* Pb₂CGe (space group No. 160), sheared by +1.8% between the [0001] and [1-100] axes: SCAN (remark: doubtful) Fermi-surface average of v_F 8.458 10⁵ m/s
* Si₅C₃ (space group No. 6): rev-vdW-DF2 N(E) within ~0.2 eV of E_F 0.126 states/eV per atom
* FeCoPdNi (space group Pmmm): MACE-MPA-0 (machine-learned potential) atomic volume 12.5 Å^3/atom
* TiS₂ (titanium disulphide), two-dimensional (2D) nanosheet, using the TiSe₂ cell parameters: LDA (remark: doubtful: the gap is so narrow that the bands may be crossed or inverted) computed lowest direct bandgap 0.369 eV
* TiMoC (space group No. 156): optB88-vdW N(E) within ~0.2 eV of E_F 0.636 states/eV per atom, Fermi-surface average of v_F 2.074 10⁵ m/s
* Al₂Ge₄O₁₁ (space group No. 2), +1% [010] uniaxial strain: HSE06@PBE computed bandgap 4.21 eV
* Ta₂NbSi₆ (space group No. 21), (001)-plane biaxial strain: +2.4%: PBE N(E) within ~0.2 eV of E_F 0.355 states/eV per atom, strain energy 19.83 meV/atom, mean in-plane normal stress in the tension-positive convention 8.636 GPa
* cubic diamond (carbon), (110)-plane biaxial strain: +3%: GFN1-xTB (tight binding) lowest zone-center optical phonon frequency (negative if imaginary) 1217 1/cm
* RhAuPb4 (space group I422), -1.6% uniaxial strain along [110]: PBEsol average transverse strain 0.605 %
* Lu3PtNi3Cd8 (space group Fm-3m): PBE atomic volume 19.5 Å^3/atom
* NbMoN2 (space group P-6m2), at 7.5 GPa: MACE-MPA-0 (machine-learned potential) atomic volume 10.3 Å^3/atom
* zincblende zinc monosulfide: PET-OMat-S (machine-learned potential) Hill shear modulus 33.52 GPa, Young's modulus (Voigt–Reuss–Hill average) 86.64 GPa, elastic tensor component C11 96.97 GPa, elastic tensor component C12 55.73 GPa, elastic tensor component C44 46.44 GPa, Poisson's ratio (Voigt–Reuss–Hill average) 0.292 [experiment: shear modulus 31.8 GPa (β, polycrystal), Young's modulus 74.5 GPa (zinc blende), C11 99.8 GPa (cubic (-43m), single crystal), C12 65 GPa (cubic, single crystal), C44 43.6 GPa (sphalerite, single crystal, 298 K), Poisson's ratio 0.318 (zincblende, polycrystal, CVD multispectral grade)]